First-principles data

When Zr3Rh2PdZnIn2 (Amm2) is calculated with r2SCAN, the atomic volume is 18.4 Å3/atom.